Formula, System, Method, Remark, Result
a-SiO2 surface at a coverage of 4.1 F nm⁻², "etch step (*O)SiF3 + COF2(g) → *OCOF + SiF4(g) (COF2 breaking the last Si-O back bond; once the site has reacted with 2 HF), Si site with initial Si-F bond lengths of 1.56, 1.57 and 1.57 Å and Si-O of 1.60 Å, cleavage of the 1.60 Å bond, 1.45 nm² surface cell", RPBE//r2SCAN+rVV10, "r2SCAN+rVV10 missed its lab check on barriers; one patch of a glass that a learned potential made; one site of one small amorphous model; the surface is metastable, as it has a lower form", activation barrier relative to the adsorbed reactants 3.32 eV; TS energy relative to isolated reactants 3.26 eV; reverse activation barrier with respect to the adsorbed final state 3.00 eV
clean GaAs(110), "reaction Ti(NMe2)4 → Ti(NMe2)3* + NMe2* (dissociative adsorption), surface supercell of 1.35 nm²", rev-vdW-DF2//r2SCAN+rVV10, r2SCAN+rVV10 missed its lab check on barriers; a higher saddle may lie on the way; the saddle covers only a later part of the step; the saddle may be that of another motion, "activation barrier relative to the adsorbed state 0.52 eV; E_TS relative to separated reactants -0.53 eV; overall activation energy, largest rise from any state to a later one 0.52 eV"
clean Ge(001)-2×1, "reaction Si3H8(g) → SiH(SiH3)2* + H* (dissociative adsorption; SiH(SiH3)2 goes to the Sn atom and H to the Ge atom) at neighbouring atoms of two dimers in one row (bare Ge and bare Sn), 2.56 nm² cell", rev-vdW-DF2//r2SCAN+rVV10, "r2SCAN+rVV10 missed its lab check on barriers; a state with two lone dangling bonds may have a lower, spin-polarized form", "activation barrier relative to the adsorbed state 0.68 eV; E_TS relative to separated reactants 0.07 eV; reverse barrier 1.21 eV; overall activation energy, largest rise from any state to a later one 0.68 eV"
"bare Ge(111), with adatoms and rest atoms (2×2)", "etch step CH3Cl(g) → CH3 (on 1 Ge) + Cl (on 1 Ge) (CH3Cl breaking its C-Cl bond), in-plane cell area of 1.66 nm²", RPBE//r2SCAN+rVV10, not checked against measurements, activation barrier relative to the adsorbed reactants 0.71 eV; TS energy relative to isolated reactants 0.88 eV; reverse barrier 2.28 eV; overall activation energy (maximum energy increase from any state to any subsequent state) 0.88 eV
hydroxyl-covered α-Al2O3(0001) surface bearing 15.3 bridging OH groups nm⁻², "reaction W(CO)6 → W(CO)5* + CO (neutral ligand's displacement), surface supercell of 1.37 nm²", HSE06-D3(BJ)//r2SCAN+rVV10, not checked against measurements; a lower path may exist, "activation barrier relative to the adsorbed state 1.58 eV; E_TS relative to separated reactants 1.01 eV; E_b,rev referenced to the adsorbed products 0.84 eV; overall energy barrier including desorption (largest rise from any state to a later one) 1.58 eV"
mono-Cl-terminated Si(100)-(2×1) (one Cl bonded to each dimer atom), "etch step (*Ge)(*Si)(*SiCl)SiCl + Cl(g) → (*Si)(*SiCl)SiCl2 + *Ge• (Cl• breaking the Si-Ge back bond, from the Si side; Ge in place of one of the site's Si neighbours), cell area 1.18 nm²", r2SCAN+rVV10, this method missed its lab check on barriers; its electronic state is in doubt; other bonds change too; semilocal DFT tends to lower or remove radicals' barriers; the etchant has already bound at the start; the path was followed in a higher electronic state; the saddle may be that of another motion, activation barrier from an intermediate 0.40 eV; overall energy barrier (largest energy rise from any state to any later state) 0.40 eV
α-AlF3(01-12) at its fivefold site, "ligand transfer F* + Si(CH3)3(NMe2) → NMe2* + SiF(CH3)3, which hands NMe2 to a top Al atom (originally bonded to 5 F), 1.92 nm² cell", HSE06-D3(BJ)//r2SCAN+rVV10, r2SCAN+rVV10 missed its lab check on barriers, activation barrier relative to the adsorbed state 1.49 eV; transition state energy with respect to the separated reactants 0.15 eV; reverse barrier height referenced to the adsorbed products 0.64 eV
pristine InP(110), "reaction In(CH3)3(g) → In(CH3)2* + CH3* (dissociative adsorption; In(CH3)2 goes to the P atom and CH3 to the In atom) at two bonded surface atoms (bare In and bare P), simulation cell of area 1.47 nm²", rev-vdW-DF2//r2SCAN+rVV10, r2SCAN+rVV10 missed its lab check on barriers; a barrierless path may exist; a lower path may exist; other bonds change too, activation energy measured from the first image of the path 0.55 eV; TS energy relative to isolated reactants -0.69 eV; reverse barrier 0.62 eV
a-SnO2, "reaction Sn-O + NH3 → Sn-NH2 + H-O of one molecule with one Sn-O bond, via the lowest-energy TS located among the bonds studied", rev-vdW-DF2 on r2SCAN+rVV10 geometries, "barely checked against measurements; a learned potential made the glass; probably about 0.2 eV too low, to judge by coupled cluster on molecules; the search is unsure in glasses with a metal; the attacked bond doesn't fully break; includes the molecule's move from another atom, where it may react more easily", energy barrier relative to the most stable pre-reaction complex at the bond 0.50 eV
β-Si3N4(0001) with 6.0 × 10¹⁴ NH2/cm² and 6.0 × 10¹⁴ NH/cm², "etch step (*N)2(*NH)SiBr + HF(g) → (*N)2(*NH)SiF + HBr(g) (HF replacing Br), in-plane cell area of 1.50 nm²", rev-vdW-DF2//r2SCAN+rVV10, r2SCAN+rVV10 missed its lab check on barriers, activation barrier relative to the adsorbed reactants 1.49 eV
"4H-SiC(0001), with one H on each top Si atom", "etch step (*C)3Si• + C2F6(g) → (*C)3SiF + CF3(CF2)(g) (the dangling bond taking F from C2F6), 0.98 nm² cell", RPBE//r2SCAN+rVV10, r2SCAN+rVV10 missed its lab check on barriers; on the hexagonally stacked one of this polytype's two terraces; semilocal DFT tends to lower or remove radicals' barriers, "activation barrier relative to the adsorbed reactants 0.93 eV; TS energy relative to isolated reactants 1.00 eV; reverse activation barrier with respect to the adsorbed final state 2.07 eV; overall energy barrier (largest increase from any state to a subsequent one, including desorption) 1.00 eV"
"Si0.5Ge0.5(100) with Si–Ge heterodimers capped by OH at Si and H at Ge, on alternate sides of the row", "etch step (*GeH)(*Si)2Si(OH) + H2O(g) → (*GeH)(*Si)Si(OH)2 + *SiH (H2O breaking the Si-Si back bond), initial Si coordination: O at 1.66, Si at 2.35, Si at 2.37, Ge at 2.47 Å, lateral cell area 1.22 nm²", ωB97M-V//r2SCAN+rVV10 with a CCSD(T) cluster correction, r2SCAN+rVV10 missed its lab check on barriers; one random arrangement of the alloy, activation barrier relative to the adsorbed state 1.80 eV; transition state energy with respect to the separated reactants 1.20 eV; reverse barrier 1.75 eV
GaN(0001) with three Cl for every four top Ga atoms, "ligand transfer Cl* + Hacac → acac* + HCl, which hands acac to a top Ga atom (originally bonded to 3 N and 2 Cl), cell area 1.05 nm²", r2SCAN+rVV10, this method missed its lab check on barriers; a higher saddle may lie on the way; other bonds change too; the polar slab has an unscreened field, activation barrier relative to the adsorbed state 0.84 eV; transition state energy with respect to the separated reactants 0.39 eV; reverse barrier height referenced to the adsorbed products 0.30 eV